Formula; Symmetry; Theory; Remark; Result
zincblende BeS; F4̄3m; DFT-LDA; -; volume per atom 13.8 A^3/atom
ordered Ti₀.₅Zr₀.₅O₂; Pc; MACE-MPA-0 (machine-learned potential); -; volume per atom 11.4 A^3/atom
Sr₃SnTi₂O₉ (strontium tin titanium oxide); P4/mmm; GGA-PBEsol; doubtful; directionally averaged hole effective mass (harmonic mean) 1.111 m_e
Zr₂NbC₃ (zirconium niobium carbide); P3̄m1; r2SCAN+D3(BJ); -; volume per atom 12.3 A^3/atom